Computed values

[Ta(O2)2(OH)3]2− in water (pentagonal bipyramidal, singlet, ligand bound by 4 O; ligand, in any protonation state: peroxide) was studied in B3LYP-D4/C-PCM with 12 explicit outer waters, where its mean bond length from Ta to the ligand's O equals 2.024 Å, its mean bond length from Ta to hydroxide equals 2.035 Å, its number of hydrogen bonds donated to the outer waters equals 2 and its number of hydrogen bonds accepted from the outer waters equals 9.